DFT results

1. NaCl (I4/mmm): r2SCAN calculated energy band gap 5.7 eV [experiment: NaCl (Fm-3m): band gap = 8.6 eV (298 K)]